Computed values

Formula, Symmetry, Case, Method, Remark, Energy relative to the P4/nmm phase [meV per atom]
FeNi, "Pm-3m, cubic", -, DFT-LDA, doubtful: it includes the strain energy of another functional's geometry, 137.7
OSn, "P63mc, hexagonal", -, DFT-LDA, doubtful: it includes the strain energy of another functional's geometry, 481.4
Pb2SSe, "P4/nmm, tetragonal", started as Pmn21, r²SCAN, doubtful: it includes the strain energy of another functional's geometry, -0.91
CdTi, "R-3m, rhombohedral", -, SCAN, doubtful: it includes the strain energy of another functional's geometry, 161.4